compound, space group, case, functional, "thermoelectric power of the undoped compound at 300 K, with relaxation time inversely proportional to the density of states [μV/K]"
ScAsTe, "Pnma, orthorhombic", temperature: 300, scattering in proportion to the density of states in r2SCAN with spin-orbit coupling, 32